Simulation summary

crystal, symmetry, functional, remark, ratio of bulk to shear moduli (K/G), speed of sound (longitudinal) [km/s], transverse wave speed cT [km/s], average sound velocity [km/s], ΘD [K], minimum lattice thermal conductivity κ_min [W m⁻¹ K⁻¹]
FePt2, P-62m, r2SCAN, "metallic, and in good metals electrons carry most of the heat", 2.86, 4.46, 2.18, 2.45, 299, 0.83